Simulation summary

SrScPt2Zn (I-4m2, no. 119) by r2SCAN → volume-normalized absorption cross section of a small nanosphere in water (400–700 nm) 19 μm²/μm³, volume-normalized absorption cross section of a small nanosphere in water (700–1350 nm) 7.8 μm²/μm³
Rh2Al8Ge (C2/m, no. 12) by r2SCAN → volume-normalized absorption cross section of a small nanosphere in water (400–700 nm) 8.4 μm²/μm³, volume-normalized absorption cross section of a small nanosphere in water (700–1350 nm) 3.7 μm²/μm³